Simulation summary

Within B3LYP-D4/C-PCM with no outer waters, the aqueous [VOF2(HF)2(H2O)]⁺ ion (distorted octahedral singlet complex) is found to have a bond distance d(F–H) for the H with the most positive atomic charge of 0.947 Å, a ZPE correction of 145.6 kJ mol⁻¹ and a coordination number of vanadium of 6.
Within B3LYP-D4/C-PCM with no outer waters, aqueous [VOF3(HF)(H2O)] (distorted octahedral, singlet) is found to have a bond distance d(F–H) for the H with the most positive atomic charge of 0.938 Å, a ZPE correction of 120.5 kJ mol⁻¹ and a coordination number of vanadium of 6.
Within B3LYP-D4/C-PCM with no outer waters, aqueous [ReO2F3(HF)] (distorted octahedral, singlet) is found to have a bond distance d(F–H) for the H with the most positive atomic charge of 0.944 Å, a ZPE correction of 63.9 kJ mol⁻¹ and a coordination number of rhenium of 6.